Calculations on trigonal KGeIO<sub>6</sub> (P312) with HSE06+D3 yield a volume of 14.2 Å^3/atom.
With DFT (r2SCAN), we obtain for K7Nb6SbO21 (Cm) (no spin) a volume of 12.8 Å^3/atom.
With r2SCAN+D4, we obtain for monoclinic AsNTeO<sub>7</sub> (C2) a volume of 13.1 Å^3/atom.
Calculations on Nb2Be3B (P-6m2) with DFT (r2SCAN) yield a volume of 10.7 Å^3/atom.